Task: estimate the r2SCAN result for the recoil ejection of Cl from the surface of Cl-modified Cu(111) (1.5 Cl nm⁻² added to the bare surface) (kick along the outward normal to the Cl atom, which has 3 Cl-Cu bonds to the surface and is outermost, 0.66 nm² cell at 0 K).
Answer: mean length of its Cl-Cu bonds to the surface (before the kick) 2.37 Å, Bader charge on the kicked Cl atom before the kick -0.55 e and average net atomic charge (Bader) per Cu atom bonded to it before the recoil is applied 0.14 e